DFT results

| compound | symmetry | functional | result |
|---|---|---|---|
| Ti5ZnGa2 | I4/mmm | optB88-vdW | density of states within about 0.2 eV of the Fermi energy 0.961 states/eV per atom |
| MnCoNi2 | C2/m | DFT-PBEsol | density of states within about 0.2 eV of the Fermi energy 1.352 states/eV per atom; mean Fermi velocity ⟨v$_{F}$⟩ 2.334 10⁵ m/s; spin polarization near the Fermi level -1.89 %; maximum site-projected spin moment 2.458 Bohr magnetons |